{"compound": "Ge(100)-(2×1), with one H on each dimer atom", "system": "Ru atom (in HO3Ru; bonded to 3 O, and to 2 Ge of the surface) of reacted RuO4 (split into GeHO3Ru (with GeH from the slab, on Ge) and O (on Ge)), coverage 0.78 per nm²", "method": "r2SCAN ΔSCF on r2SCAN+rVV10 geometries", "remark": "not checked against measurements; other products may be lower; less sure for a transition metal in a compound", "Ru 3d5/2 XPS shift due to initial-state effects, relative to Ru with 4 bonded O neighbors in RuO₄ vapor [eV]": -4.74}